First-principles data

Task: estimate the r²SCAN+rVV10 result for MAX-phase Ta2GaC (+2.25% [1-100] uniaxial strain).
Answer: density of electronic states g(E) within roughly 0.2 eV on either side of the Fermi level 0.384 states/eV per atom